First-principles data

compound, symmetry, case, theory, remark, substitution energy [eV]
D022 NbPd3, "I4/mmm, No. 139", "Zn substituting for Pd (site 2 of 2), substitution level 1/27", r²SCAN-L, doubtful: it includes the strain energy of another functional's geometry, 0.33
SrAg7Zn5, "C2, No. 5", "Ga substituting for Zn (next to 6 Ag and 4 Zn), substitution level 1/10", PBEsol, -, -0.10
Rb2PdI6, Fm-3m, "Cs substituting for Rb, 1 in 8", r²SCAN+rVV10, -, -0.27
BaRh2Zn2, "I4/mmm, No. 139", "Sr substituting for Ba, substitution level 1/5", HSE06, -, -0.07